Computed values

We ran r²SCAN on O interstitial near the amorphous ZrO2/amorphous Al2O3 interface (z = 2.6 Å into a-Al2O3 (z = 0 at interface 2), bonding neighbors: q = +2, 2 Al + 1 O, and q = -2, 3 Al) (remark: one site in one model; a metastable level in HSE06; the defect moves or rebonds away from this site; its depth differs with its charge; the same calculation in HSE06 missed its lab check) and found that its transition level above valence band of amorphous ZrO2 (0/-1) is 1.18 eV.
We ran HSE06 on an O vacancy with added 2 H near the interface of amorphous ZrO2 on amorphous SiO2 (0.3 Å into the amorphous ZrO2 from interface 1) (remark: one site in one model; the passivant doesn't stay bonded at the defect; a nearby site is lower; a lower state of another sort isn't counted; an unsure charge correction; this method missed its lab check) and found that its transition level above valence band of amorphous ZrO2 (+4/+2) is 2.69 eV.